{"compound": "Hg2PdZn", "space_group": "Pmm2", "system": "(001) plane strained biaxially by +1.5%", "method": "optB88-vdW", "atomic volume [A^3/atom]": 19}
{"compound": "GeO6PbTi2", "space_group": "P4/mmm", "method": "PET-OMAD-S (machine-learned potential)", "atomic volume [A^3/atom]": 12}